Calculated properties

We ran r2SCAN+rVV10 on one Cl2 molecule in regular-density glassy SiO2 (structure created by bond switching) (at one cell's bottleneck, in a ring of 8 Si and 8 O atoms, centred 2.34 Å from the nearest atom of the undisturbed glass, closest contact Cl to O 2.75 Å) (remark: the glass is a bond-switching model) and found that its jump length across the barrier is 2.1 angstrom, its maximum displacement of any glass atom between the initial and final states of the hop is 0.2 angstrom, its ΔE‡ for that one hop from the shallower to the deeper site (coarser settings) is 0.31 eV and its migration energy E_m for that individual jump from its deeper side, computed with coarser settings is 0.79 eV.
When one H2O molecule in amorphous-phase GeO2 (at one cell's bottleneck, in a ring of 9 Ge and 9 O atoms, centred 2.26 Å from the nearest atom of the undisturbed glass, closest contact H to O 1.86 Å) is calculated with r2SCAN+rVV10 (remark: a learned potential made the glass; a lower path may be missing), the jump length across the barrier is 2.7 angstrom, the maximum displacement of any glass atom between the initial and final states of the hop is 0.7 angstrom, the ΔE‡ for that one hop from the shallower to the deeper site (coarser settings) is 0.03 eV and the migration energy E_m for that individual jump from its deeper side, computed with coarser settings is 0.46 eV.
We ran r2SCAN+rVV10 on one HCl molecule in amorphous GeS2 (at one cell's bottleneck, centred 2.56 Å from the nearest atom of the undisturbed glass, closest contact H to S 1.97 Å) (remark: a learned potential made the glass; for the intact gas, which may also react with the glass) and found that its jump length across the barrier is 5.7 angstrom, its maximum displacement of any glass atom between the initial and final states of the hop is 1.1 angstrom, its ΔE‡ for that one hop from the shallower to the deeper site (coarser settings) is 0.19 eV and its migration energy E_m for that individual jump from its deeper side, computed with coarser settings is 0.72 eV.
We ran r2SCAN+rVV10 on one Kr atom in amorphous-phase Al2SiO5 (at one cell's bottleneck, in a ring of 5 Al, 1 Si and 6 O atoms, centred 1.09 Å from the nearest atom of the undisturbed glass, closest contact Kr to Al 2.42 Å) (remark: a learned potential made the glass; bonds of the glass change) and found that its jump length across the barrier is 4.4 angstrom, its maximum displacement of any glass atom between the initial and final states of the hop is 1.6 angstrom, its ΔE‡ for that one hop from the shallower to the deeper site (coarser settings) is 1.44 eV and its migration energy E_m for that individual jump from its deeper side, computed with coarser settings is 4.05 eV.